Simulation summary

Formula & Space group & System & Method & Median speed of the phonons responsible for heat conduction along the hardest heat-flow direction [km/s] & Median lifetime of heat-carrying phonons along the direction of lowest thermal conductivity [ps] \\
\hline
Cu(O2)F & C2221 & at 600 K & r²SCAN+rVV10 & 1.6 & 3.2 \\